DFT results

- bare W(110) versus amorphous Si3N4 with 4.3 NH2 and 4.3 NH per nm², initial uptake of tetrakis(dimethylamido)hafnium after the inhibitor HCOOH (100 Pa; a full layer wherever it stays), precursor at 10 Pa: transition-state theory on r2SCAN+rVV10 (no better than guessing on published processes) (remark: this method missed its lab check on sticking probabilities; first steps on ideal surfaces, not a film's selectivity; one patch of a glass that a learned potential made; the slab has a lower form; this approach missed its lab check on selectivity; uptake on Si3N4 is rough; uptake on W(110) may be too high) log10 uptake rate on W(110) minus log10 uptake rate on Si$_3$N$_4$ at 150 °C -5.9, log10 uptake rate on W(110) minus log10 uptake rate on Si$_3$N$_4$ at 250 °C -5.2